Calculated properties

Compound  Symmetry  Functional  Remark  Magnetic moment [μB/atom]
KLiMn2O4  P2_1/m  r²SCAN+U+rVV10  -  0.00
LiBaInSb2  I-4m2  r²SCAN+rVV10  -  0.00
BaSbO3  C2/m  r²SCAN  -  0.00
LiCu3O4  Pm-3n  r²SCAN  the magnetic order is undecided  0.00
MnPtO3  R-3  r²SCAN+U  -  0.00
Zr5PdSb3  P6_3/mcm  r²SCAN  -  0.00
Eu2YBe2Si4  Cmmm  r²SCAN  -  1.59
SbF5  Cmc2_1  r²SCAN+U  -  0.00
rock-salt YN  -  GGA-PBE  -  0.00
Hf11Ge5O32  P2  HSE  -  0.00
La4Mn3HfO12  P-1  GGA-PBE  -  0.00
KNO  P-1  r²SCANh  -  0.00
SbCH3Cl2  P2_1/m  r²SCAN+D4  -  0.00
HfPtSi  P4/nmm  r²SCAN  -  0.00
LiCoSb  F-43m  r²SCAN  -  0.00
Sr3N2(CN2)2  P-1  r²SCAN  -  0.00
KRaSeF  P4/nmm  HSE  -  0.00
NiTcO2(OH)2  Fdd2  r²SCAN  -  0.00
CsInSn2S6  P-31m  r²SCAN+rVV10  -  0.00
B2H5Cl  P21  r²SCAN+D4  -  0.00
Mn3CAs  P-4m2  r²SCAN  -  0.00
ThNiCu  P6_3/mmc  r²SCAN  -  0.00
Li3PaO4  P2/c  r²SCAN  -  0.00
Fe3CrO6  R-3  r²SCAN  -  0.20
Fe6NiAu  I4/mmm  r²SCAN  -  2.25
LiGeP  P3m1  rev-vdW-DF2  -  0.00
FrLiMgI4  Ama2  r²SCAN  -  0.00
SrCdGeSe4  Ama2  r²SCAN  -  0.00
BaAg2In2  I4/mmm  GGA-PBE  -  0.00
Ag2TiSe3  Cmc2_1  r²SCAN+rVV10  -  0.00
KAlTe2  P2_12_12_1  HSEsol  -  0.00
ZrFe4Si2  Pnnm  r²SCAN  -  1.33